TASK predicts that TaTeS3 in Ama2 has a DOS within ~0.4 eV of EF of 0.249 states/eV per atom.
r2SCAN predicts that Ta2WMn in P4/mmm has an atomic volume of 16 A^3/atom.
PET-OMAD-S (machine-learned potential) gives ZrRu2SiGe in P4/mmm ((1,1) superlattice) an atomic volume of 16 A^3/atom.
rVV10 predicts that Ba4Pt2CuAu in R3m (1 + 1 superlattice) (remark: doubtful: it includes the strain energy of another functional's geometry) has a formation energy per atom of -0.5 eV/atom.
PBEsol predicts that ScSbIn2O6 in R3 (1 + 1 superlattice) has a formation energy per atom of -2.0 eV/atom.
MS-B86bl predicts that V6GaNi in P-4m2 ((2,2) superlattice) has a calculated bandgap of 0.0 eV.
r2SCAN predicts that La2VWN4 in Pmmm (3 + 3 superlattice) has a formation energy per atom of -1.3 eV/atom.
GAM predicts that Ti2Mo2S5Se3 in Cm has a DOS within ~0.4 eV of EF of 0.600 states/eV per atom.
HISS gives TaSbRh6 in P4/mmm (2 + 2 superlattice) a DOS within ~0.4 eV of EF of 0.313 states/eV per atom.
HSE06 gives Ni4In3Sn3 in P2/m (1 + 1 superlattice) a formation energy per atom of -0.2 eV/atom.
vdW-DF-cx gives ordered HfTe0.5Se0.5 in Pmc2_1 a DOS within ~0.4 eV of EF of 0.351 states/eV per atom.
MS0 predicts that Ga2Bi2SeS in P2/m (2 + 2 superlattice) has an electron effective mass of 0.27 mₑ.
rev-vdW-DF2 gives a sheet of ZrSeHI (two layers, parallel, Se over Zr) a bilayer E_bind per unit area of 0.302 J/m2.
r2SCAN gives titanium disulfide in I-42d (remark: doubtful) a hole effective mass (harmonic mean over directions) of 2.135 mₑ.
MS2 predicts that ordered Pd2Ge0.5Si0.5 in P4/mmm has a DOS within ~0.4 eV of EF of 0.363 states/eV per atom.
PET-MAD-S 1.6 (machine-learned potential) gives Ca3MgC in Pm-3m an atomic volume of 27 A^3/atom.